Computed values

We ran GGA-PBEsol on rocksalt CsCl in Fm-3m, no. 225 and found that its theoretical density is 3.402 g/cc, its nearest-neighbor distance averaged over all atoms is 3.451 Å, its lattice constant a is 6.901 Å and its ⟨d⟩ from the Cl site to its 6 NNs is 3.451 Å. Experiment gives CsCl (Fm-3m) a density of 3.23 g/cm³ (halite type, high-temperature phase) and a = 6.94 Å (β, NaCl type).